First-principles data

| compound | space group | system | theory | remark | result |
|---|---|---|---|---|---|
| tetragonal Ge1 Sb1 Zr6 | P-4, #81 | - | DFT-r2SCAN | - | shear modulus 53 GPa; Young's modulus 138 GPa |
| Ti2V2C3 | C2/m | neutral C vacancy | DFT-r2SCAN | - | change of the net moment by a vacancy 0.00 μB |
| SrCaZrTiN4 | P4mm | - | HSEsol | - | calculated least direct gap 1.96 eV; calculated band gap with spin-orbit coupling 1.93 eV; density 4.54 g/cm³; energy above competing phases 129 meV/atom |
| CuZn10GaS12 | Cm | - | r2SCANh | - | calculated band gap 2.1 eV |
| rhombohedral C3 Pb2 Ti4 | R-3m, #166 | - | DFT-r2SCAN | the magnetic order is undecided | magnetic moment 0.1 μB/atom |
| trigonal Cl4 Dy6 H8 O3 | P3m1, #156 | - | r2SCAN+rVV10, without spin-orbit coupling, over all directions | - | electron effective mass 2.91 m_e |
| monoclinic Cr22 O72 Re1 V1 | Cm, #8 | - | DFT-HSE06 | - | calculated band gap with spin-orbit coupling 1.67 eV |
| K6Fe6SnSi17O48 | P1 | - | r2SCAN+U | - | shear modulus 23 GPa; Young's modulus 61 GPa |